DFT results

formula, space group, functional, result
rhombohedral Sc8PSe3S3, R-3m, r2SCAN meta-GGA, phosphorus electric field gradient (Vzz) -0.24 ×10²¹ V/m²; ηQ(P) 0.00; selenium electric field gradient (Vzz) -2.60 ×10²¹ V/m²; ηQ(Se) 0.36; sulfur electric field gradient (Vzz) 0.54 ×10²¹ V/m²; ηQ(S) 0.25
orthorhombic MnLaSi2, Pnma, r2SCAN meta-GGA, magnitude of the Mn quadrupole coupling constant 21.3 MHz; max. NQR freq. (Mn) 6.11 MHz
tetragonal GaIr4La2As3, P-4m2, r2SCAN meta-GGA, wavelength of the dip in reflectivity 500 nm; reflectance at the dip 42 %
Ca3CuAg2, Pnma, r2SCAN meta-GGA, electronic density of states at the Fermi level N(EF) 0.38 per eV per atom